Computed values

monoclinic Li5AlSi2O8 [C2] by DFT (r2SCAN) → nearest neighbours (Si–O) 1.60 Å, nearest neighbours (Al–O) 1.75 Å, nearest neighbours (Li–O) 1.84 Å
orthorhombic CoOCl2 [Immm] by r2SCAN+U+rVV10 → nearest neighbours (Co–O) 1.76 Å, nearest neighbours (Co–Cl) 2.39 Å
tetragonal barium indium tungsten oxide (Ba2InWO6) [I4/mmm] by r2SCAN+U → nearest neighbours (W–O) 1.91 Å, nearest neighbours (In–O) 2.15 Å, nearest neighbours (Ba–O) 2.92 Å
LiErP4O12 [C2/c] by DFT (r2SCAN) → nearest neighbours (P–O) 1.49 Å, nearest neighbours (Li–O) 1.97 Å, nearest neighbours (Er–O) 2.25 Å